DFT results

Pd on Pd(100), at 380 K and 0.2 ML/s was studied in PBE barriers and bonds in kinetic Monte Carlo, where its log10 of the islands per cm² equals 12.95 and its seed left bare at 1 ML equals 13.7 %.

Within PBE barriers and bonds in kinetic Monte Carlo, Cu/Pd(100) (ε = −2%, T = 550 K, F = 6.2 ML/s) is found to have a log10 of the islands per cm² of 12.13 and a seed left bare at 1 ML of 0.551 %.